First-principles data

Q: What does r2SCAN meta-GGA give for GeO2 (Fm-3m)?
A: The E − E(Pa-3) is 545.6 meV per atom.